Calculated properties

Compound	System	Method	Remark	Result
Si(111) with one F on each top Si atom	etch step (*Si)3Si• + XeF2(g) → (*Si)3SiF + XeF(g) (the dangling bond taking F from XeF2), 1.15 nm² surface cell	HSE06-D3(BJ)//r2SCAN+rVV10 with a CCSD(T) cluster correction	not checked against measurements	binding energy of the reactant on the surface before reaction (negative if bound) -0.16 eV; net reaction energy including product desorption, relative to the separated reactants -3.09 eV; energy of the adsorbed product state with respect to the separated reactants -3.20 eV; energy to desorb the gaseous product 0.11 eV
OH-terminated α-cristobalite SiO2(101), 4.9 single SiOH/nm²	reaction O-H* + AlEt3 → O-AlEt2* + C2H6 (first ligand exchange), 1.63 nm² surface cell	HSE06-D3(BJ)//r2SCAN+rVV10	not checked against measurements	pre-reaction adsorption energy, negative when bound -1.36 eV; overall reaction energy, from separated reactants to separated products -2.13 eV; reaction energy for the lowest-energy site found, between separated reactants and separated products -2.80 eV; pre-desorption reaction energy, from separated reactants to adsorbed products -2.52 eV; desorption energy of the volatile product 0.38 eV